Simulation summary

Crystal & Symmetry & Functional & Result \\
\hline
Au$_6$NiZn$_{12}$ & R-3m, rhombohedral & r2SCAN meta-GGA & Ni 3d contribution to N(E$_F$) in states per eV per Ni atom 0.66; Au 5d contribution to N(E$_F$) in states per eV per Au atom 0.058; Zn 3d contribution to N(E$_F$) in states per eV per Zn atom 0.005 \\
Ag$_2$CaLa & P4/mmm, tetragonal & r2SCAN meta-GGA & Ca 3d contribution to N(E$_F$) in states per eV per Ca atom 0.42; La 5d contribution to N(E$_F$) in states per eV per La atom 1.21; La 4f contribution to N(E$_F$) in states per eV per La atom 0.13; Ag 4d contribution to N(E$_F$) in states per eV per Ag atom 0.056 \\
ordered AuGa$_{0.5}$Al$_{1.5}$ & P-4m2, tetragonal & r2SCAN meta-GGA & Au 5d contribution to N(E$_F$) in states per eV per Au atom 0.054; Ga 4s contribution to N(E$_F$) in states per eV per Ga atom 0.039; Ga 4p contribution to N(E$_F$) in states per eV per Ga atom 0.35; Al 3p contribution to N(E$_F$) in states per eV per Al atom 0.30 \\
Ag$_3$Br$_2$F$_6$Ni & C2/m, monoclinic & r2SCAN+U & Ag 4d contribution to N(E$_F$) in states per eV per Ag atom 0.31; Ni 3d contribution to N(E$_F$) in states per eV per Ni atom 0.079; Br 4p contribution to N(E$_F$) in states per eV per Br atom 0.38; F 2p contribution to N(E$_F$) in states per eV per F atom 0.080 \\
CCo$_2$MnZn & P4/mmm, tetragonal & r2SCAN meta-GGA & Mn 3d contribution to N(E$_F$) in states per eV per Mn atom 0.63; Co 3d contribution to N(E$_F$) in states per eV per Co atom 1.01; Zn 3d contribution to N(E$_F$) in states per eV per Zn atom 0.019; C 2p contribution to N(E$_F$) in states per eV per C atom 0.27 \\
SiTe$_3$V & P-1, triclinic & r2SCAN+rVV10 & V 3d contribution to N(E$_F$) in states per eV per V atom 0.94; Si 3p contribution to N(E$_F$) in states per eV per Si atom 0.040; Te 5s contribution to N(E$_F$) in states per eV per Te atom 0.005; Te 5p contribution to N(E$_F$) in states per eV per Te atom 0.17 \\
La6RuAu2 & P21/c & r2SCAN meta-GGA & La 5d contribution to N(E$_F$) in states per eV per La atom 1.06; La 4f contribution to N(E$_F$) in states per eV per La atom 0.11; Ru 4d contribution to N(E$_F$) in states per eV per Ru atom 0.30; Au 5d contribution to N(E$_F$) in states per eV per Au atom 0.054 \\
La3Pt8Ag & R3m & r2SCAN meta-GGA & La 5d contribution to N(E$_F$) in states per eV per La atom 0.47; La 4f contribution to N(E$_F$) in states per eV per La atom 0.060; Pt 5d contribution to N(E$_F$) in states per eV per Pt atom 0.43; Ag 4d contribution to N(E$_F$) in states per eV per Ag atom 0.029 \\
AgSnSe & P21/c & r2SCAN+rVV10 & Ag 4d contribution to N(E$_F$) in states per eV per Ag atom 0.041; Sn 5s contribution to N(E$_F$) in states per eV per Sn atom 0.067; Sn 5p contribution to N(E$_F$) in states per eV per Sn atom 0.21; Se 4p contribution to N(E$_F$) in states per eV per Se atom 0.10 \\
AlN$_8$Ta$_7$ & Fm-3m, cubic & r2SCAN meta-GGA & Al 3p contribution to N(E$_F$) in states per eV per Al atom 0.023; Ta 5d contribution to N(E$_F$) in states per eV per Ta atom 0.68; N 2p contribution to N(E$_F$) in states per eV per N atom 0.15 \\
NiPb$_3$Tb$_5$ & P6$_3$/mcm, hexagonal & r2SCAN meta-GGA & Tb 5d contribution to N(E$_F$) in states per eV per Tb atom 1.06; Ni 3d contribution to N(E$_F$) in states per eV per Ni atom 0.44; Pb 6s contribution to N(E$_F$) in states per eV per Pb atom 0.016; Pb 6p contribution to N(E$_F$) in states per eV per Pb atom 0.23 \\
Al$_2$BaZn & R-3m, rhombohedral & r2SCAN meta-GGA & Ba 5d contribution to N(E$_F$) in states per eV per Ba atom 0.94; Zn 3d contribution to N(E$_F$) in states per eV per Zn atom 0.011; Al 3p contribution to N(E$_F$) in states per eV per Al atom 0.50 \\
Cu$_2$Ga$_9$La$_3$ & Immm, orthorhombic & r2SCAN meta-GGA & La 5d contribution to N(E$_F$) in states per eV per La atom 0.82; La 4f contribution to N(E$_F$) in states per eV per La atom 0.089; Cu 3d contribution to N(E$_F$) in states per eV per Cu atom 0.13; Ga 4s contribution to N(E$_F$) in states per eV per Ga atom 0.062; Ga 4p contribution to N(E$_F$) in states per eV per Ga atom 0.23 \\
BaGaSn & P3m1, trigonal & r2SCAN meta-GGA & Ba 5d contribution to N(E$_F$) in states per eV per Ba atom 0.61; Ga 4s contribution to N(E$_F$) in states per eV per Ga atom 0.044; Ga 4p contribution to N(E$_F$) in states per eV per Ga atom 0.29; Sn 5s contribution to N(E$_F$) in states per eV per Sn atom 0.014; Sn 5p contribution to N(E$_F$) in states per eV per Sn atom 0.29 \\
SbTa & P4/nmm, tetragonal & r2SCAN+rVV10 & Ta 5d contribution to N(E$_F$) in states per eV per Ta atom 0.38; Sb 5s contribution to N(E$_F$) in states per eV per Sb atom 0.019; Sb 5p contribution to N(E$_F$) in states per eV per Sb atom 0.072 \\
F$_2$OSb$_2$Sr$_2$Ti$_2$ & I4/mmm, tetragonal & r2SCAN meta-GGA & Sr 4d contribution to N(E$_F$) in states per eV per Sr atom 0.004; Ti 3d contribution to N(E$_F$) in states per eV per Ti atom 0.064; Sb 5s contribution to N(E$_F$) in states per eV per Sb atom 0.00; Sb 5p contribution to N(E$_F$) in states per eV per Sb atom 0.025; O 2p contribution to N(E$_F$) in states per eV per O atom 0.003; F 2p contribution to N(E$_F$) in states per eV per F atom 0.00 \\
MgPt$_3$Si$_4$Sr$_2$ & P-4m2, tetragonal & r2SCAN meta-GGA & Sr 4d contribution to N(E$_F$) in states per eV per Sr atom 0.37; Pt 5d contribution to N(E$_F$) in states per eV per Pt atom 0.26; Si 3p contribution to N(E$_F$) in states per eV per Si atom 0.45 \\
Al$_{15}$Cu$_4$GaLa$_5$ & I4mm, tetragonal & r2SCAN meta-GGA & La 5d contribution to N(E$_F$) in states per eV per La atom 0.35; La 4f contribution to N(E$_F$) in states per eV per La atom 0.065; Cu 3d contribution to N(E$_F$) in states per eV per Cu atom 0.043; Ga 4s contribution to N(E$_F$) in states per eV per Ga atom 0.035; Ga 4p contribution to N(E$_F$) in states per eV per Ga atom 0.19; Al 3p contribution to N(E$_F$) in states per eV per Al atom 0.15 \\
AgAlAu$_2$Te$_4$ & I-42m, tetragonal & r2SCAN+rVV10 & Ag 4d contribution to N(E$_F$) in states per eV per Ag atom 0.21; Au 5d contribution to N(E$_F$) in states per eV per Au atom 0.41; Al 3p contribution to N(E$_F$) in states per eV per Al atom 0.081; Te 5s contribution to N(E$_F$) in states per eV per Te atom 0.011; Te 5p contribution to N(E$_F$) in states per eV per Te atom 0.86 \\
CdRb$_2$Te$_4$U & P2/m, monoclinic & r2SCAN+rVV10 & Cd 4d contribution to N(E$_F$) in states per eV per Cd atom 0.002; U 6d contribution to N(E$_F$) in states per eV per U atom 0.054; U 5f contribution to N(E$_F$) in states per eV per U atom 1.58; Te 5s contribution to N(E$_F$) in states per eV per Te atom 0.004; Te 5p contribution to N(E$_F$) in states per eV per Te atom 0.13 \\
MgSi$_2$Th & I4$_1$/amd, tetragonal & r2SCAN meta-GGA & Th 6d contribution to N(E$_F$) in states per eV per Th atom 0.58; Th 5f contribution to N(E$_F$) in states per eV per Th atom 0.63; Si 3p contribution to N(E$_F$) in states per eV per Si atom 0.30 \\
MnMoPt$_6$ & P4/mmm, tetragonal & r2SCAN meta-GGA & Mo 4d contribution to N(E$_F$) in states per eV per Mo atom 0.90; Mn 3d contribution to N(E$_F$) in states per eV per Mn atom 0.063; Pt 5d contribution to N(E$_F$) in states per eV per Pt atom 0.52 \\
In$_3$PtSc$_4$ & P4/mmm, tetragonal & r2SCAN meta-GGA & Sc 3d contribution to N(E$_F$) in states per eV per Sc atom 0.92; Pt 5d contribution to N(E$_F$) in states per eV per Pt atom 0.25; In 5s contribution to N(E$_F$) in states per eV per In atom 0.032; In 5p contribution to N(E$_F$) in states per eV per In atom 0.25 \\
NiPd$_2$Pt$_3$ & C2/c, monoclinic & r2SCAN meta-GGA & Ni 3d contribution to N(E$_F$) in states per eV per Ni atom 0.85; Pd 4d contribution to N(E$_F$) in states per eV per Pd atom 0.93; Pt 5d contribution to N(E$_F$) in states per eV per Pt atom 1.11 \\